DFT results

formula	space group	system	functional	remark	ΔE_sub [eV]
AuPtTi6	No. 200	Cu at the Au position, 1 in 4	SG4	doubtful: it includes the strain energy of another functional's geometry	1.43
Co6SiGe2	No. 189	As at the Ge position, 1 in 6	PET-OMat-S (machine-learned potential)	-	0.14